Calculated properties

Calculations on a neutral Zn vacancy (8-fold site) in Ca2Pt4Zn3Sn (space group P-4m2) (30-atom cell, from the pure elements) with r2SCAN yield a formation energy E_f of 1.18 eV.

With PET-MAD-S 1.6 (machine-learned potential), we obtain for Rb2In2PoTe (space group P-1) a formation energy from the elements of -0.79 eV atom⁻¹.